First-principles data

La2Fe2O7 (Fd-3m), (110) surface, ending in half a plane of O over half a plane of LaFe, half a plane of O and LaFeO3 by r²SCAN → E<sub>surf</sub> 0.49 J/m^2
(001) BaYAgSe<sub>3</sub> surface (P2<sub>1</sub>/m, #11), terminated by Se over YSe by r2SCAN+rVV10 → E<sub>surf</sub> 0.56 J/m^2
(11-1) RbVF<sub>4</sub>·2H<sub>2</sub>O surface (C2/c, #15), terminated by Rb over H by r2SCAN+U → E<sub>surf</sub> 0.29 J/m^2
(112) CaGa<sub>4</sub> surface (I4/mmm, #139), terminated by Ga over CaGa<sub>2</sub> by r²SCAN → E<sub>surf</sub> 0.61 J/m^2
(110) Sr<sub>3</sub>Al<sub>2</sub>As<sub>4</sub> surface (C2/c, #15), terminated by AlAs over Sr by r2SCAN+rVV10 → E<sub>surf</sub> 0.85 J/m^2
(100) SrBi<sub>3</sub> surface (Pm-3m, #221), terminated by half a layer of Bi over SrBi by r2SCAN+rVV10 → E<sub>surf</sub> 0.58 J/m^2
Ti5Si3C (P63/mcm), (10-10) surface, ending in Si over Ti by r²SCAN → E<sub>surf</sub> 2.14 J/m^2
Ag3MgF6 (P21/c), (001) surface, ending in Ag over F by r²SCAN → E<sub>surf</sub> 0.55 J/m^2
(110) Hg<sub>4</sub>Se<sub>3</sub>S surface (Pmn2<sub>1</sub>, #31), terminated by HgS over HgSe by r2SCAN+rVV10 → E<sub>surf</sub> 0.25 J/m^2
(100) La<sub>2</sub>Au surface (Pnma, #62), terminated by half a layer of La over La by r²SCAN → E<sub>surf</sub> 0.94 J/m^2
Zr5Sn3 (P63/mcm), (0001) surface, ending in half a plane of Zr over Zr3Sn3 by r²SCAN → E<sub>surf</sub> 1.58 J/m^2
sanbornite (barium disilicate), (210)-oriented surface, terminated by half a layer of O over O and Ba by r²SCAN → E<sub>surf</sub> 1.41 J/m^2
tellurium (Te) (R-3, #148), (11-20)-oriented surface, terminated by Te over Te and Te by r2SCAN+rVV10 → E<sub>surf</sub> 0.38 J/m^2
(010) SbOF<sub>3</sub> surface (P-1, #2), terminated by 2 F over Sb by r2SCAN+rVV10 → E<sub>surf</sub> 0.27 J/m^2
(101) AgBiF<sub>4</sub> surface (P4/mmm, #123), terminated by F over F and AgBi by r²SCAN → E<sub>surf</sub> 0.34 J/m^2
(100) NbPtGe surface (Pnma, #62), terminated by Nb over Pt by r²SCAN → E<sub>surf</sub> 1.93 J/m^2
alpha-NaFeO2-type SrHfN2 (R-3m), (10-11) surface, ending in half a plane of Sr over N by r²SCAN (remark: The ionisation energy lies outside the usual range, so it may be wrong) → E<sub>surf</sub> 1.29 J/m^2
(11-20) CoSc<sub>7</sub>I<sub>12</sub> surface (R-3, #148), terminated by I over I, I and Sc by r2SCAN+rVV10 → E<sub>surf</sub> 0.21 J/m^2
(112) MgMnSe<sub>2</sub> surface (P-4m2, #115), terminated by MgMnSe<sub>2</sub> over MgMnSe<sub>2</sub> by r2SCAN+rVV10 → E<sub>surf</sub> 0.64 J/m^2
(201) Tb<sub>2</sub>Cu<sub>2</sub>In surface (P4/mbm, #127), terminated by Cu over Tb by r²SCAN → E<sub>surf</sub> 1.13 J/m^2
KGdGeS4 (P21), (10-1) surface, ending in Gd over S by r2SCAN+rVV10 → E<sub>surf</sub> 0.48 J/m^2
B₂CuO₁₆S₄ (P1̄), (1̄11) facet, outermost layer half a plane of O, subsurface 2 O, B, O, half a plane of O and O by r²SCAN → E<sub>surf</sub> 0.29 J/m^2
IrPdB (Fdd2), (210) surface, ending in Ir2B2 over Pd by r²SCAN → E<sub>surf</sub> 2.18 J/m^2
(01-12) 3R-copper indium oxide surface, terminated by O over CuIn by r²SCAN → E<sub>surf</sub> 0.80 J/m^2